DFT results

clean (100) surface of TiN, Si atom (in H9NSi3; bonded to 2 H and N, and to N of the surface) of reacted trisilylamine (rearranged), coverage 0.86 per nm² by PBEsol ΔSCF on r2SCAN+rVV10 geometries (remark: not checked against measurements; other products may be lower) => Si 2p3/2 CLS (reference: Si bonded to 3 H and N in SiH3(NSi2H6) gas, WF of the adsorbate-free surface added) -2.51 eV
dehydrated a-SiO2 (strained, exposed Si sites, 1.4 free OH nm⁻²), Si atom (bonded to H and 3 C) of intact adsorbed SiHMe3, coverage 0.69 per nm² by PBEsol ΔSCF on r2SCAN+rVV10 geometries (remark: not checked against measurements; one small patch, and a learned potential made the glass; the surface is metastable, as it has a lower form; at best metastable, as a reacted form is lower) => core-level Si 2p3/2 binding-energy shift (relative to Si bonded to H and 3 C in gaseous SiHMe3) 1.01 eV
Al2O3(0001) (α phase, clean surface), Si atom (in H5Si2; bonded to 3 H and Si) of reacted Si2H6 (split into H5Si2 (on O) and H (on Al)), coverage 0.73 per nm² by PBEsol ΔSCF on r2SCAN+rVV10 geometries (remark: not checked against measurements; other products may be lower) => Si 2p3/2 BE shift (reference: Si attached to Si and 3 H in Si2H6 vapor) -0.42 eV
(0001) face of ruthenium with 25% of its hcp hollows filled by oxygen in a 2×2 superstructure, Si atom (bonded to 3 H and N; Si-N 1.78 Å) of intact adsorbed trisilylamine, coverage 0.99 per nm² by r2SCAN ΔSCF on r2SCAN+rVV10 geometries (remark: not checked against measurements; at best metastable, as a reacted form is lower) => Si 2p3/2 CLS (reference: Si bonded to 3 H and N in SiH3(NSi2H6) gas, WF of the adsorbate-free surface added) -0.86 eV, initial-state part of the Si 2p3/2 shift (relative to Si bonded to 3 H and N in gaseous SiH3(NSi2H6), after adding the adsorbate-free surface's work function) 0.94 eV, final-state (screening) part of the Si 2p3/2 shift (relative to Si bonded to 3 H and N in gaseous SiH3(NSi2H6), after adding the adsorbate-free surface's work function) -1.80 eV
amorphous HfO2 bearing 6.7 OH groups per square nanometer, Si atom (bonded to O and 3 C) of intact adsorbed SiMe3(OMe), coverage 0.84 per nm² by PBEsol ΔSCF on r2SCAN+rVV10 geometries (remark: not checked against measurements; one small patch, and a learned potential made the glass) => core-level Si 2p3/2 binding-energy shift (relative to Si bonded to O and 3 C in gaseous SiMe3(OMe)) -0.50 eV
non-crystalline Si3N4 functionalized with NH2 at 4.3 groups/nm² and NH at 4.3 groups/nm², Si atom (bonded to 4 Cl, and to N of the surface) of intact adsorbed SiCl4, coverage 0.86 per nm² by PBEsol ΔSCF on r2SCAN+rVV10 geometries (remark: not checked against measurements; one small patch, and a learned potential made the glass; the surface is metastable, as it has a lower form; a bond of the surface opens) => silicon 2p3/2 core-electron binding energy shift (ΔCEBE) from Si bonded to 4 Cl in gaseous SiCl4 -3.40 eV
clean (110) surface of RuAl, Si atom (in SiH2; bonded to 2 H, and to 2 Ru of the surface) of reacted SiH4 (split into SiH2 (on Ru) and 2 × H (on Ru)), coverage 1.00 per nm² by RPBE ΔSCF on r2SCAN+rVV10 geometries (remark: not checked against measurements; other products may be lower) => ΔBE(Si 2p3/2) vs. Si bonded to 4 H in gas-phase SiH4, after adding the work function Φ of the adsorbate-free surface -3.70 eV
clean Ir(111) surface, Si atom (in Br2Si; bonded to 2 Br, and to 2 Ir of the surface) of reacted SiBr4 (split into Br2Si (on Ir) and 2 × Br (on Ir)), coverage 0.98 per nm² by PBEsol ΔSCF on r2SCAN+rVV10 geometries (remark: not checked against measurements; other products may be lower) => ΔBE(Si 2p3/2) vs. Si bonded to 4 Br in gas-phase SiBr4, after adding the work function Φ of the adsorbate-free surface -3.49 eV
bare Mo(110), Si atom (in C5H15N2Si; bonded to 2 N and C, and to 2 Mo of the surface) of reacted SiMe2(NMe2)2 (split into C5H15N2Si (on Mo) and CH3 (on Mo)), coverage 0.89 per nm² by PBEsol ΔSCF on r2SCAN+rVV10 geometries (remark: not checked against measurements; other products may be lower) => core-level Si 2p3/2 binding-energy shift (relative to Si bonded to 2 N and 2 C in gaseous SiMe2(NMe2)2, after adding the adsorbate-free surface's work function) -0.84 eV
H/Si(100)-(2×1) (1 ML, one H per dimer atom), Si atom (in C3H7Cl2Si; bonded to C and 2 Cl, and to Si of the surface) of the adsorbed product of the step Si-H* + Si(nPr)Cl3 → Si-Si(nPr)Cl2* + HCl, coverage 0.85 per nm² by PBEsol ΔSCF on r2SCAN+rVV10 geometries (remark: not checked against measurements; the product may have lower forms) => core-level Si 2p3/2 binding-energy shift (relative to Si bonded to C and 3 Cl in gaseous Si(nPr)Cl3) -2.66 eV